## RbTlSb₂Te₄ (P2/m)
r2SCAN+rVV10 results
calculated density: 6.16 g/cm3
signed distance to the hull of all other phases (positive above): 7 meV/atom
E_coh: 2.77 eV per atom

## ReSn₂P₂ (P-6m2)
PBEsol results
computed energy band gap: 0.00 eV

## InTiO₃ (P-31m)
r2SCAN with independent particles and G0W0's gap, at 315 nm results
birefringence at 315 nm (if below the direct band gap): 0.204
refractive index n at 315 nm (below the direct band gap): 2.41

## Cu2As3P (P-1)
r2SCAN results
volume: 18.5 A^3/atom

## BaMgGa₃ (I-4m2)
r2SCAN results
magnetic moment: 0.00 μB/atom

## Cu₂ZnI₂Cl₄ (P2)
r2SCAN+rVV10 with independent particles and HSE06's gap, at long wavelengths results
independent-particle birefringence Δn in the long-wavelength limit: 5.446
independent-particle refractive index in the long-wavelength limit: 4.43

## TaTc6Ga (I4/mmm)
r2SCAN results
calculated density: 11.87 g/cm3
signed distance to the hull of all other phases (positive above): 169 meV/atom
E_coh: 6.11 eV per atom
Fermi-level density of states: 0.85 per eV per atom

## Ge₂Te₃I₄ (R-3m)
r2SCAN+D4 results
electron DOS mass: 0.43 m₀
minimum energy separation to the next conduction band for states near the CBM: 0.30 eV
m*e along the lightest axis: 0.16 m₀
splitting between the lowest and next conduction bands at the conduction band minimum: 0.43 eV
density of states effective mass of holes mdh: 4.39 m₀
minimum splitting between the top two valence bands near the VBM: 0.39 eV

## Ca2ZnN (Cmcm)
r2SCAN+rVV10 results
computed energy band gap: 0.00 eV

## KBe₂Br₃Cl₂ (C2)
PBEsol results
volume: 25.7 A^3/atom

## Lu3In3GeF22 (R-3)
r2SCAN results
calculated density: 4.99 g/cm3
signed distance to the hull of all other phases (positive above): 29 meV/atom
E_coh: 4.87 eV per atom

## Na2Tl2SiSe4 (P21212)
r2SCAN+rVV10 results
calculated density: 5.16 g/cm3
signed distance to the hull of all other phases (positive above): 54 meV/atom
E_coh: 3.29 eV per atom